{"compound": "La13 Nd6 O28", "space_group": "P-3m1, no. 164", "method": "r²SCAN", "shear modulus [GPa]": 39, "Young's modulus [GPa]": 105}
{"compound": "Au1 C2 Nb2 S1 Ta1", "space_group": "R3m, no. 160", "method": "r²SCAN", "volume [Å³/atom]": 14.3}
{"compound": "Ba4Zn5As4O3", "space_group": "Pmna", "method": "r²SCAN", "shear modulus [GPa]": 34, "Young's modulus [GPa]": 86}
{"compound": "Co1 Cu10 Si1", "space_group": "I4/mmm, no. 139", "method": "r²SCAN", "calculated band gap [eV]": 0.00}
{"compound": "Al2 Cd1 Cs1 Ga3 Se9 Te3 Zn3", "space_group": "P1, no. 1", "method": "derived from HSE06, and from the study of doping limits (r²SCAN+rVV10, against HSE06's band edges)", "span between the two doping limits [eV]": 0.58}
{"compound": "Bi1 Mg2 O6 Sc1", "space_group": "R3, no. 146", "method": "r²SCAN", "shear modulus [GPa]": 86, "Young's modulus [GPa]": 216}
{"compound": "La2Rh2Au", "space_group": "Cmmm", "method": "r²SCAN", "bulk modulus [GPa]": 79}
{"compound": "Li2Y14IrO14I18Cl", "space_group": "P-1", "method": "r²SCAN", "bulk modulus [GPa]": 31}